r2SCAN+rVV10 gives TaY$_2$S$_5$ [P2$_1$/m, #11] a volume of 20.5 Å³/atom.
DFT (r2SCAN) gives Co$_2$CrNb [Fm$\bar{3}$m, #225] a total magnetic moment per atom of 1.26 Bohr magnetons per atom.
G0W0@r2SCAN predicts that V$_3$MgLi$_6$O$_3$H$_6$F$_{23}$ [R3, #146] (start: r²SCAN) has a G0W0-corrected r2SCAN minimum direct band gap of 9.13 eV and an offset of the smallest direct gap above the band gap in G0W0 starting from r2SCAN of 0.00 eV.
r2SCAN+rVV10 gives Nb$_3$SbS$_6$ [P6$_3$/mcm, #193] a calculated band-gap energy of 0.25 eV.
r2SCAN+U predicts that Zn11Fe2O14 [R3m] has a mass density of 5.59 g/cm^3 and an energy relative to the most stable decomposition products of 21 meV/atom.
DFT (r2SCAN) gives TcMoTaHf$_3$Ba$_6$O$_{18}$ [Pm, #6] a formation enthalpy of -3.22 eV atom⁻¹.
r2SCAN+U gives the (10-12) surface of MnFeRuO6 [P312] a specific surface energy of 1.09 J/m2.
r2SCAN+rVV10 predicts that Mn$_3$MoAs$_3$ [P4/nmm, #129] has a formation enthalpy of -0.22 eV atom⁻¹.
DFT (r2SCAN) predicts that BaAu2NbS4 [Cm] has a mass density of 6.14 g/cm^3, an energy relative to the most stable decomposition products of 52 meV/atom, an E$_{coh}$ per atom of 4.49 eV atom⁻¹ and a DOS at the Fermi level of 0.26 per eV per atom.
r2SCAN+U predicts that MoGaZn2O5 [P3m1] has a maximum local magnetic moment of 1.80 μB, a magnetic polarization J of 0.00 T and an energy by which FM order is favored over the best competing order of -33 meV per magnetic atom.
DFT (r2SCAN) predicts that BaY2SnSe6 [Pnnm] has a total magnetic moment per atom of 0.00 Bohr magnetons per atom.
DFT (r2SCAN) gives TiGe$_2$N$_4$ [P6$_3$/mmc, #194] (spin-restricted) a calculated band-gap energy of 1.19 eV.
r2SCAN+U+rVV10 predicts that NbNiF$_8$ [C2/m, #12] has a layer exfoliation energy of 17.8 meV Å⁻².
DFT (r2SCAN) gives NiGa2ZrN4 [P-3m1] a formation enthalpy of -0.59 eV atom⁻¹.
DFT (r2SCAN) predicts that W3Ge2 [P4/mmm] has a mass density of 15.12 g/cm^3, an energy relative to the most stable decomposition products of 102 meV/atom, an E$_{coh}$ per atom of 6.23 eV atom⁻¹ and a DOS at the Fermi level of 0.32 per eV per atom.
r2SCAN+rVV10 predicts that Bi$_3$Ag$_2$Te$_6$ [R$\bar{3}$m, #166] (spin-restricted) has a formation enthalpy of -0.18 eV atom⁻¹.